First-principles data

InGaZnO4 in a low-density amorphous state at 5.24 g/cm³, In atom (neighbours O at 2.07, 2.11, 2.15, 2.16 and 2.21 Å; nearest metal Ga at 2.98 Å; 7.3 Å from the defect) at an O vacancy holding two H (charge +1; as one H on metal and a hydroxyl; the missing O was bonded to 1 In, 1 Ga and 1 Zn; nearest metals Ga at 1.7 Å, Zn at 2.0 Å, Zn at 2.9 Å, In at 3.0 Å and In at 3.6 Å); DFT-r2SCAN (remark: a learned potential made the glass); net s spin on the atom (in its PAW sphere) 0.003 electrons; net p spin on the atom (in its PAW sphere) 0.000 electrons; net d spin on the atom (in its PAW sphere) 0.000 electrons